Simulation summary

r²SCAN+U gives MnPdSO6 [P-31c] a net spin moment of 0.00 μB/atom.

r²SCAN+rVV10 predicts that ZnInAlTe4 [P2/m] has an average volume per atom of 31.3 Å^3/atom.